First-principles data

At the r²SCAN level, vacancy-mediated migration of Pd in ScAl [Pm-3m] (substitutional on the Sc site, paired with V_Sc) (remark: not checked against measurements; the whole cell distorts, so it may depend on the cell's size; an upper bound; activation energies built on it missed their lab check) shows a barrier to long-range 3D migration of 1.62 eV and a maximum saddle-point energy of the dopant-moving jumps, with the lowest dopant–vacancy pair as zero of 1.55 eV.
According to ωB97M-V/SMD//B3LYP-D4, the aqueous cleavage of the Al-N bond of Al(OH)F(H2O)-NHAl(OH)2(H2O) (a cluster model of AlN) by H3PO4 (3 further explicit waters, etchant at 1 mol/L, a path on which the metal first binds the new group) (remark: this method missed its lab check; includes the metal's uptake of water; the metal may hold too few waters; forms with a further bridge, which can be much lower, were left out) has an E_elec(RC) rel. to isolated reactants of -116.1 kJ mol⁻¹, a ΔE‡_el (separated reactants → TS1, Al-O bond formation) of -104.8 kJ mol⁻¹, an E_el(intermediate) − E_el(separated reactants) with the bond intact and a new non-H2O ligand on the metal of -166.3 kJ mol⁻¹ and a ΔE_el(separated reactants → product complex) of -207.4 kJ mol⁻¹.
According to r2SCAN+rVV10, the band of the Ge-O stretch of OH bonded to Ge (3 modes per cell) at the reacting site after the step O-H* + SiMe3(NMe2) → O-SiMe3* + HNMe2 on Ge(100)-(2×1):H,OH (one of each per dimer, OH at the same end of every dimer in a row) (1.3 nm² per periodic cell) (remark: the product may have lower forms) has a mean internuclear distance r of the bonds taking part in the stretch of 1.810 Å and a longitudinal interatomic force constant (Cartesian IFC) of the bond of 18.8 eV/Å².
At the r²SCAN level, Zr replacing Hf in HfC [Fm-3m] (chemical-potential range limited by precipitation of the pure elements or by vacancies forming spontaneously, without other compounds as competing phases) (remark: not checked against measurements) shows a dissolution energy of Zr from bulk Zr (Hf-rich) of -0.66 eV and a dissolution energy of Zr from bulk Zr (C-rich) of -2.10 eV.
At the HSE level, Ge on Al's site next to a vacancy of O in α-Al2O3 [R-3c] (net spin 0 μB at charge +3 and 1 μB at charge +2, in a metastable form at charge +3) (remark: one charge is never the lowest (negative U); the pair isn't bound at some charges) shows a ΔQ in the one-dimensional configuration coordinate diagram (+3/+2) of 2.83 amu^½ Å and a maximum ionic displacement between the +3 and +2 charge states of 0.28 Å.
At the r2SCAN with a full core hole level, the O atom (of those within 4 Å) whose 1s level changes most at an O vacancy (charge +2) in amorphous InGaZnO4 of low density (5.24 g/cm³) (remark: such values missed their lab check; a learned potential made the glass; some sites aren't minima in HSE06; most sites include a lasting rearrangement of the glass) shows a spectral centroid E_c of the O K-edge absorption over 528–548 eV at 1 eV broadening, calibrated using the measured ZnO peak and averaged over the 3 sites with 2 In + 2 Zn coordination of 538.37 eV, an O K-edge XAS centroid (528–548 eV, 1 eV broadening, calibrated to the measured ZnO peak, averaged over the 5 O sites bonded to 1 In, 1 Ga and 1 Zn) of 538.43 eV, a mean shift of the O K-edge absorption onset relative to the same atom in the defect-free structure (35 sites) of -0.27 eV, a shift of the O K-edge absorption threshold with respect to the same atom in the absence of the defect, minimum across 35 sites of -1.94 eV, a highest value over 35 sites of the oxygen K-edge X-ray absorption onset shift, referenced to the same atom without the defect of 0.80 eV and a variability (1 SD) of the O K-edge absorption threshold shift across 35 sites of 0.63 eV.
According to transition-state theory on RPBE, one tungsten adatom on a 1×1 commensurate platinum overlayer two atomic layers thick on Ru(0001) (remark: not checked against measurements; the adatom is metastable, as it's lower once it enters or rearranges the surface; the added element's arrangement is assumed; the prefactor is assumed, and may be tenfold off; only a scale, as the barrier is under 3 kT) has a k_hop per path along the easiest direction (T = 400 °C) of 1.3e+12 s⁻¹.
At the r²SCAN level, an ordered alloy with As on 1 of 8 P sites in InP [F-43m] (neutral In8P7As cell of symmetry F-43m, in shear on (111) along [11-2], other stresses relaxed) shows a change in volume when sheared to 42% strain of -6.2 % and a change in volume when sheared to 45.5% strain of -7.7 %.
At the rev-vdW-DF2//r2SCAN+rVV10 level, the reaction I(g) → I(surface) on Rh(111) surface carrying 8.0 adsorbed iodine atoms per nm², with no termination before adsorption (0.75 nm² slab cell) (remark: r2SCAN+rVV10 missed its lab check; r2SCAN+rVV10's magnetism here may be an artefact) shows an integral reaction energy at this coverage, averaged from zero coverage of -2.56 eV.
According to r²SCAN, helium interstitial at the Si-core Lomer edge dislocation in SiC [F-43m] (Burgers vector 1/2⟨110⟩, line along ⟨110⟩, glide plane (001), core structure: 5/7 ring, one defect per 12.3 Å of line) (remark: the crystal between the cell's cores is strongly sheared) has a d_NN(He), bulk, q = 0 of 1.94 Å, a q_Löwdin(He), bulk, defect charge 0 of 0.14 e and a ΔV_rel (bulk, q = 0) of 3.9 Å^3.
At the r2SCAN+rVV10 level, S on O's site near the interface of amorphous HfO2 on monolayer MoS2 (0.9 Å into the amorphous HfO2 from interface 2, at a site bonded to 3 Hf) (remark: one site in one model; a metastable level in HSE06; a nearby site is lower; a lower state of another sort isn't counted; includes a wider rearrangement of the stack; the same calculation in HSE06 missed its lab check) shows a trap energy above the valence band of 1L MoS2, +2/+1 transition of 1.53 eV.
According to r²SCAN, N at a vacancy of Ni near Ni on Al's site in Ni2Al3 [P-3m1] (replacing one 1a Al atom) (remark: not checked against measurements) has a formation energy relative to that of off-center N on Al's site, at the 1a Al site of -0.91 eV.
According to HSE06 ΔSCF on r2SCAN geometries, an O atom (neighbours Ga at 1.86 Å (which has 4 O), Ga at 1.86 Å (4 O), Ga at 2.08 Å (5 O), Zn at 2.38 Å (4 O); 3.11 Å from the defect) at an O vacancy holding one H (charge -1; as H on metal; the missing O was bonded to 1 In, 1 Ga and 1 Zn; nearest metals Zn at 2.2 Å, Ga at 2.2 Å, In at 2.5 Å, Ga at 2.8 Å and Zn at 3.1 Å) in amorphous multicomponent oxide with In, Ga and Zn cations in a mole ratio of 1:4:1 (remark: not checked against measurements; a learned potential made the glass; it may ionize in a larger cell; metals trap two of the electrons, and in HSE06 such forms are almost never as stable as charge +1; without the cell's charged background, about 0.2 eV higher per unit of positive charge) has a core-electron binding energy shift ΔCEBE of O 1s from the O mean in the defect-free film of 0.50 eV.
According to r2SCAN+rVV10, the band of the bend of CH bonded to Al and two C (mixed with the bend of CH bonded to two C; one mode per cell) at the reacting site after the step RuCp2 → Ru(C5H5)* + C5H5* on clean Al(111) (1.1 nm² per periodic cell) (remark: the product may have lower forms) has a share of the assigned vibration in the band of 56 %.
According to r2SCAN on HSE06 geometries, a pair made of a substitutional Te dopant and a substitutional Ga dopant in Si-I (charge 0, spin 1/2, about C3v symmetry, nucleus: Si with 4 Si at 2.36 Å, 4.48 Å from the atom with the most spin, mean of 3 alike, the lower in isotropic coupling's size of 2 such) (remark: the cell is far too small for this state; sensitive to the k-mesh; the isotropic part lacks core polarization) has a Si-29 contact hyperfine constant of -13.1 MHz and a silicon-29 dipolar hyperfine coupling constant (A∥ − A_iso)/2 of -0.17 MHz.
According to RPBE ΔSCF on r2SCAN+rVV10 geometries, a Hf atom (bonded to 10 C and 2 Cl, and to 2 Co of the surface) of intact adsorbed HfCp2Cl2 on bare Co(0001) (coverage 1.19 per nm²) (remark: its lab check passed, but had no case like this; its calibration, in a metal, may not carry over; less sure for a transition metal in a compound) has a binding energy of the Hf 4f7/2 photoemission line (zero at the Fermi level, calibrated using one measured line) of 16.30 eV.
According to r²SCAN, F bound to the Mo vacancy in Mo2C [Pbcn] (vacancy creation plus F insertion beside 3 Mo and 1 C, HF dissociating to supply F and give off H2, removed Mo at the pure element's chemical potential) (remark: not checked against measurements) has an energy of solution ΔE_sol (ZPE not included) of 3.32 eV and a dissolution energy including zero-point vibrational energy of 3.26 eV.
According to r2SCAN + one-dimensional multiphonon theory with HSE06 coupling, a pair made of H at an interstitial site and Mo replacing In in cubic In2O3 (indium site having 6 oxygen neighbours, mean distance 2.19 Å, excess of spin-up over spin-down worth 1 μB at charge +3 and 2 μB at charge +2) (remark: the pair isn't bound at some charges; from an extrapolated curve; such values missed their lab check badly, and real capture can be far faster) has a direct MPE electron capture cross section at 300 K (initial charge +3) of 4.8e-15 cm².
At the r2SCAN+rVV10 level, the reaction Ag* + Cl* + TMEDA(g) → Ag vacancy + AgCl(TMEDA)(g) (TMEDA = tetramethylethylenediamine) at a top Ag atom (originally bonded to 4 Cl) on AgCl(100) (1.81 nm² slab cell) (remark: not checked against measurements; the whole slab distorted, so it may not be the real surface) shows an energy of the overall reaction per atom removed of 1.30 eV.
According to r²SCAN, a pair made of Ca replacing Al and B replacing Al in wurtzite AlN [P6_3mc] (charge 0, Cs symmetry, local vibrational mode: the highest of 2, mainly a stretch of N-B) has a harmonic vibrational frequency of 1146 cm-1, a harmonic vibrational frequency with the defect's ¹¹B replaced by ¹⁰B of 1179 cm-1 and a harmonic wavenumber after ¹⁴N → ¹⁵N isotope substitution at an N site 1.44 Å from the defect B atom of 1132 cm-1.
According to HSE, the N vacancy in BN [F-43m] (net magnetization 0 μB (q = +1), 1 μB (q = 0)) (remark: such energies were too low in their lab check) has a vertical PL energy, conduction band electron captured by the defect at q = +1 of 0.41 eV, a Franck-Condon photoionization energy for electron release from charge 0 of 2.18 eV, a classical (Franck-Condon) emission energy for radiative hole capture at charge 0 of 3.61 eV and a vertical photoionisation energy for hole release from charge state +1 of 5.38 eV.
According to r²SCAN, an O atom (bonded to 1 In and 3 Zn; 2.74 Å from the defect) at interstitial H (charge -1; as a hydroxyl; nearest metals Zn at 2.3 Å, Zn at 2.4 Å, In at 2.8 Å, Zn at 3.0 Å and In at 3.0 Å) in amorphous In-Zn oxide (In:Zn = 1:2) (remark: such values missed their lab check; a learned potential made the glass; it may ionize in a larger cell; metals trap two of the electrons, and in HSE06 such forms are almost never as stable as charge +1) has a ¹⁷O NMR quadrupolar coupling parameter C_Q of 2.82 MHz and an EFG asymmetry parameter η of 0.65.
According to binary-encounter-Bethe (BEB) theory on G0W0 levels//ωB97X-D3(BJ), gaseous TeOF3 (name: trifluorooxotellurium) (remark: this method missed its lab check) has a maximum total electron-impact ionization cross section of 8.67 Å².
According to r²SCAN, Zr replacing Si at the coincidence-lattice interface between Si-terminated CoSi2(111) and Ta-terminated TaN(0001) in the WC structure (solute coverage 1 atom per 0.86 nm², 7:12 coincidence cell, 10.9° rotation, TaN strained -2.2% and -2.2%) (remark: not checked against measurements; an idealized interface, with no sites tried inside the TaN; the conductor would break within itself first) has an E_seg^FS, substitutional solute from bulk CoSi2 to the CoSi2 fracture surface (negative = bound) of -1.00 eV.